Computed values

GeLi₂Pd (space group F-43m) by r2SCAN+rVV10 → second-highest principal plasma energy divided by the highest 1, fraction of incident solar radiation absorbed by a flat surface 18 %, daylight transmittance at a film thickness of 10 nm 69 %, plasmonic FOM (−Re ε/Im ε) at 633 nm 5.73, R(633 nm) 91 %, reflectivity difference ΔR between polarisations at λ = 633 nm 0 points